DFT results

KLuO$_{2}$ in P6$_{3}$/mmc, #194 by r2SCAN+D3(BJ)-ATM -> energy of formation -3.07 eV/atom
Al$_{2}$InGaN$_{4}$ in Amm2, #38 by r2SCAN+D3(BJ)-ATM -> energy of formation -0.96 eV/atom
InGeS$_{3}$ in C2/m, #12 by optB86b-vdW (remark: doubtful: it includes the strain energy of another functional's geometry) -> energy of formation -0.48 eV/atom
RbNaTeBr6 in P312 by rSCAN (remark: doubtful: it includes the strain energy of another functional's geometry) -> energy of formation -1.19 eV/atom